DFT results

Within r2SCAN+rVV10, Co_6/TiN(100) (clean surface) (most stable horizontal arrangement) is found to have a closest Co···Co contact within the cluster of 2.34 angstrom, a shortest adsorbate–N(surface) distance of 1.90 angstrom, a q<sub>B</sub>(cluster) of -0.07 e, a net Hirshfeld spin moment of the cluster of 10.6 μB and a cluster–substrate binding energy excluding the relaxation of the detached cluster (positive = bound) of 9.58 eV. Within r2SCAN+rVV10, a supported Co_3 cluster on 1L PtSe<sub>2</sub> (1T polytype) (most stable horizontal arrangement) is found to have a closest Co···Co contact within the cluster of 2.37 angstrom, a shortest adsorbate–Se(surface) distance of 2.27 angstrom, a q<sub>B</sub>(cluster) of 1.26 e, a net Hirshfeld spin moment of the cluster of 5.9 μB and a cluster–substrate binding energy excluding the relaxation of the detached cluster (positive = bound) of 3.90 eV. Within r2SCAN+rVV10, a 6-atom Co cluster on α-cristobalite SiO2(101) with 4.9 F per nm² (lowest flat-lying form) is found to have a closest Co···Co contact within the cluster of 2.26 angstrom, a shortest adsorbate–O(surface) distance of 2.29 angstrom, a q<sub>B</sub>(cluster) of 0.22 e, a net Hirshfeld spin moment of the cluster of 12.0 μB and a cluster–substrate binding energy excluding the relaxation of the detached cluster (positive = bound) of 1.01 eV. a cluster of 3 Co atoms on the 2×1-reconstructed Si(100) surface with one H adsorbed on each dimer atom (minimum-energy geometry found, adsorbate–surface reaction allowed) was studied in r2SCAN+rVV10 (remark: an atom lies within the surface; it reacts with the surface, and a lower structure may well be missing), where its closest Co···Co contact within the cluster equals 2.66 angstrom, its shortest adsorbate–Si(surface) distance equals 2.19 angstrom, its q<sub>B</sub>(cluster) equals -0.88 e, its net Hirshfeld spin moment of the cluster equals 2.9 μB and its cluster–substrate binding energy excluding the relaxation of the detached cluster (positive = bound) equals 8.13 eV. a 2-atom cobalt nucleus on clean θ-TaN(0001) (Ta-terminated) (most stable horizontal arrangement) was studied in DFT (PBEsol) (remark: its magnetic state differs between methods), where its closest Co···Co contact within the cluster equals 2.82 angstrom, its shortest adsorbate–Ta(surface) distance equals 2.40 angstrom, its q<sub>B</sub>(cluster) equals -1.11 e, its net Hirshfeld spin moment of the cluster equals 0.0 μB and its cluster–substrate binding energy excluding the relaxation of the detached cluster (positive = bound) equals 9.79 eV.